| formula | space group | case | theory | remark | electron effective mass [m_e] | experiment |
|---|---|---|---|---|---|---|
| O9 Sn1 Sr3 Zr2 | Cmmm | at 12 gigapascals | vdW-DF-C09 | - | 0.79 | - |
| La3 Lu1 O6 | Cm | - | r2SCAN | - | 1.48 | - |
| Bi1 Na1 O2 | R3̄m | - | PBEsol | - | 0.33 | - |
| ordered Ba₀.₅Sr₀.₅TiO₃ | Pm | ε_[010] = +2.25%, uniaxial | PBEsol | doubtful: the cells may differ in a second way, such as a distortion that only some of them made, so their differences needn't come from the stated change | 0.58 | - |
| Hf1 O6 Pb2 Sn1 | P4/mmm | at 20 gigapascals | r2SCAN | doubtful | 0.28 | - |
| ordered Mg₀.₅Zn₀.₅SnO₃ | R3 | under biaxial strain of +1.5% in the (0001) plane | r2SCAN+D3(BJ) | - | 0.26 | - |
| AlB3N4 | Imm2 | - | GFN1-xTB (tight binding) | doubtful: it relaxed to a cell whose proportions differ from the given one's by over 8% | 1.39 | - |
| F4 Ga1 Tl1 | I4̄m2 | - | revPBE | - | 0.67 | - |
| Na6SbAsO8 | P23 | - | SCAN | - | 0.45 | - |
| In1 O4 V1 | Cmmm | - | LAK | - | 0.98 | - |
| ordered In₀.₅Ga₁.₅O₃ | R3 | under biaxial strain of +2% in the (0001) plane | PBEsol | - | 0.18 | - |
| ordered Mg₀.₅Cd₀.₂₅Zn₀.₂₅S | R3̄m | - | mBJ | - | 0.35 | - |
| ScGaGeSiO7 | P1 | -1% biaxial strain in the (001) plane | optB88-vdW | - | 0.47 | - |
| zincblende GaP | F4̄3m | - | PBE | - | 0.09 | electron mass = 0.25 m_e (n-type, cyclotron mass, B along [100], pulsed-field cyclotron resonance) |
| alpha-TeO₂ | - | +3% (100) biaxial strain, out-of-plane dimension fixed | PBEsol | - | 0.90 | - |
| ordered Si₀.₅Sn₀.₅ | F4̄3m | - | WC | - | 0.13 | - |
| low quartz (SiO₂) | - | at 1.5 gigapascals | PBE | - | 0.50 | SiO2 (amorphous): electron mass = 0.5 m_e (film, tunnelling effective mass, thermally grown thin oxide, Fowler-Nordheim tunnelling) |
| In2O2ClBr | Pmm2 | - | r2SCAN+rVV10 | - | 0.30 | - |
| CsPbCl₂Br perovskite | P4/mmm | - | rSCAN | - | 0.23 | - |
| ordered AgTa₀.₅Nb₀.₅O₃ | R3 | - | PBE | - | 0.61 | - |
| N2 O3 Zr3 | Cmc2₁ | - | PBEsol | - | 1.17 | - |
| matlockite-type BaFI | P4/nmm | ε_[100] = +1.6%, uniaxial | PBEsol | - | 0.46 | - |
| Bi2Te2Se | - | sheet | PBE+D3 | - | 0.10 | - |
| ordered Ge₀.₂Si₀.₈C | R3m | constrained to the SnSi₄C₅ lattice | PBEsol | - | 0.31 | - |
| Al1 B1 Ga2 N4 | Cm | at 3 gigapascals | rVV10 | - | 0.29 | - |
| ZnGa6SiN8 | Pm | - | PBEsol | - | 0.20 | - |
| ordered MoSe₁.₂₅S₀.₇₅ | Cm | +1% strain along [010], no Poisson relaxation | rev-vdW-DF2 | doubtful | 0.67 | - |
| O12 Sn1 Zn3 Zr4 | Im3̄ | - | PBEsol | doubtful | 0.86 | - |
| Ba2PbSn3O9 | P4/mmm | +3% uniaxial strain along [100] | PBEsol | - | 0.18 | - |
| Bi1 Nb1 O6 Pb2 | Pmm2 | - | PBEsol | - | 0.54 | - |
| ordered Hf₀.₂₅Zr₀.₂₅Ti₀.₅O₂ | Pmmm | - | PBE | doubtful | 1.03 | - |
| Al1 Ga5 N6 | P3m1 | - | PBEsol | - | 0.19 | - |